[r²SCAN] Ti₃PtN in Cmcm: magnetic moment = 0.00 μB per atom
[r²SCAN+rVV10] Mn₂GeC in P6₃/mmc: magnetic moment = 0.00 μB per atom
[r²SCAN+rVV10] InTa₂Se₄ in P6₃/mmc: magnetic moment = 0.00 μB per atom
[r²SCAN+rVV10] cryolite-type sodium yttrium chloride: magnetic moment = 0.00 μB per atom
[r²SCAN] Ba3WO6 in Fm-3m: magnetic moment = 0.00 μB per atom
[r²SCAN] La₇Ag₈ZrO₁₆ in Cm (remark: the magnetic order is undecided): magnetic moment = 0.03 μB per atom
[r²SCAN] CuGa₃As₂Se₂ in P4̄m2: magnetic moment = 0.00 μB per atom
[r²SCAN+rVV10] VZn₆ in R3̄: magnetic moment = 0.00 μB per atom
[r²SCAN+rVV10] HfSnO₄ in Cmmm: magnetic moment = 0.00 μB per atom
[r²SCAN] Cu₁₂(CO₄)(PO₄)₃ in P3m1 (remark: the magnetic order is undecided): magnetic moment = 0.03 μB per atom
[r²SCAN] W2P3 in C2/m: magnetic moment = 0.00 μB per atom
[GGA-PBEsol] Hf₆N₅ in C2/m: magnetic moment = 0.00 μB per atom
[HSE] AgCdGaSe₃ in I4̄2d: magnetic moment = 0.00 μB per atom
[r²SCAN] Hf24ZrSi7O64 in P-42m: magnetic moment = 0.00 μB per atom
[r²SCAN] manganese(III) oxide (Mn₂O₃) in Ia3̄ (remark: the magnetic order is undecided): magnetic moment = 1.60 μB per atom
[r²SCAN+U] Ba₃VO₅ in I4/mcm (remark: the magnetic order is undecided): magnetic moment = 0.00 μB per atom
[r²SCAN] Hg3(AsO4)(BO3) in Pna21: magnetic moment = 0.00 μB per atom
[r²SCAN] WGa26As27 in F-43m (remark: the magnetic order is undecided): magnetic moment = 0.02 μB per atom
[r²SCAN] KHo2CuSe4 in Cmcm (remark: 4f moments left out): magnetic moment = 0.00 μB per atom
[r²SCAN] CaMg₃Zn₁₂S₁₆ in I4̄3m: magnetic moment = 0.00 μB per atom
[r²SCAN+rVV10] La₅As₄Se in Immm: magnetic moment = 0.00 μB per atom
[r²SCAN+rVV10] AgC₃ON₃ in Pbca: magnetic moment = 0.00 μB per atom
[r²SCAN] LiTl in Pm-3m: magnetic moment = 0.00 μB per atom
[r²SCAN] NaLiW4O12 in Amm2: magnetic moment = 0.00 μB per atom
[r²SCAN+rVV10] AgIn₂₄As₇Se₄₈ in P1: magnetic moment = 0.00 μB per atom
[r²SCAN] MgZr₃C₂ in P6₃/mmc: magnetic moment = 0.00 μB per atom
[r²SCAN] UV2O6 in P-31m: magnetic moment = 0.44 μB per atom
[r²SCAN] Ba12La8Ti8TaNb7O60 in P3m1: magnetic moment = 0.00 μB per atom
[r²SCAN+rVV10] HoFeI in R3̄m (remark: 4f moments left out; the magnetic order is undecided): magnetic moment = 0.39 μB per atom
[r²SCAN+U] Ti3V5O16 in Cm: magnetic moment = 0.21 μB per atom
[r²SCAN] PtBiSb in P2₁3: magnetic moment = 0.00 μB per atom
[r²SCAN+rVV10] monoclinic indium vanadate in C2/m: magnetic moment = 0.00 μB per atom